Computed values

At the PBEsol level, a (001)-oriented surface of silver palladium manganese arsenide AgPdMn2As2 in P-4m2, #115 (6.5 Å slab) (remark: not the ground state) shows a density of states within about 0.2 eV of the Fermi level of 0.264 states/eV per atom, a spin polarisation near the Fermi level of 60.43 % and a largest spin moment on one atom of 3.917 μB.
According to r²SCAN+D3(BJ), a 2D form of 2H-tin disulfide (layer count 1) has an electron affinity of 5.17 eV. As measured, SnS2 (P-3m1) has an electron affinity of 4.16 eV (single crystal, 300 K, slight surface contamination, possible band bending, XPS and IPES).